reaction Ru(C2H5)Cp(CO)2* + O* → Ru(C2H5)Cp(CO)* + CO2* on Ru(0001) precovered with 7.5 O per nm², 1.59 nm² cell | harmonic transition-state theory on r²SCAN+rVV10//rev-vdW-DF2 (remark: the same calculation in rev-vdW-DF2 missed its lab check on clean surfaces' barriers; an adsorbed state may be short-lived; the barrier may be too low, as DFT didn't follow the whole path; may be too fast, as any rise to the separated fragments isn't counted) | log10 of the forward reaction rate per site in s⁻¹ at unit coverages and 200 °C: -3.7 | log10 of the forward reaction rate per site in s⁻¹ at unit coverages and 300 °C: -0.7 | log10 of the forward reaction rate per site in s⁻¹ at unit coverages and 400 °C: 1.4
Mo3CoB3 [Cmcm], r2SCAN structure, axes a < b < c | PBEsol + Boltzmann transport with a constant mean free path (remark: not checked against measurements) | orbital MR (B ⊥ I, Bλ = 100 T nm, three-axis average): 3.9 % | orbital MR (B ⊥ I, Bλ = 1000 T nm, three-axis average): 83 % | longitudinal orbital magnetoresistance Δρ/ρ at Bℓ = 100 T nm, averaged over three axes: 1.9 % | longitudinal orbital magnetoresistance Δρ/ρ at Bℓ = 1000 T nm, averaged over three axes: 26 %
bare Si(001)-2×1 surface, reaction SiH2(g) → SiH2* (addition to dangling bonds; the Si atom bridges the two sites) at neighbouring atoms of two dimers in one row (bare Ge and bare Ge), 2.36 nm² cell | r²SCAN+rVV10 (remark: a state with two lone dangling bonds may have a lower, spin-polarized form; a structure isn't fully relaxed) | difference in zero-point energy between the product and the separated reactants (product minus reactants): 0.16 eV
clean GaAs(110) surface, Cl atom (in Cl3Hf; bonded to Hf; one of 3 alike) of the adsorbed product of the step HfCl4 → HfCl3* + Cl*, coverage 0.74 per nm² | PBEsol ΔSCF on r²SCAN+rVV10 geometries (remark: not checked against measurements; the product may have lower forms) | Cl 2p3/2 binding energy shift relative to Cl bonded to Hf in gas-phase HfCl₄: -1.44 eV
6-atom aluminum cluster on the (111) surface of silver, unreacted with the surface | DFT (PBEsol) (remark: the same calculation in r2SCAN+rVV10 missed its lab check) | energy of the heaped or upright form less the flat-lying form: 0.60 eV
clean anatase TiO₂(101) surface, etch step CH2F2(g) → CH2F (on 1 O and 1 Ti) + F (on 1 Ti) (CH2F2 breaking its C-F bond), 1.16 nm² cell | RPBE//r²SCAN+rVV10 (remark: not checked against measurements) | activation barrier relative to the adsorbed reactants: 1.49 eV | transition state energy E_TS referenced to the free reactants: 1.54 eV | reverse barrier height: 2.01 eV | largest energy rise from any state to a later one on the reaction profile (overall barrier): 1.54 eV
aminated monoclinic HfO2(001), with 3.8 bridging NH2 and 3.8 bridging OH per nm², after adsorbing 0.9 HF per nm², 1.05 nm² cell | r²SCAN+rVV10 (remark: a rebuilt layer, which a real surface needn't reach; the starting surface has a lower form) | q_H from Bader charge analysis, averaged over added H with 1 N in the first coordination shell: 0.39 e | mean H-N bond distance for added H coordinated to 1 N: 1.015 Å
C₂H₅* → C₂H₄* + H* on the Si-terminated (101̄1) surface of hexagonal MoSi₂ | r²SCAN+rVV10//rev-vdW-DF2 (remark: the same calculation in rev-vdW-DF2 missed its lab check; the surface itself rearranges) | activation barrier relative to the adsorbed reactant: 1.33 eV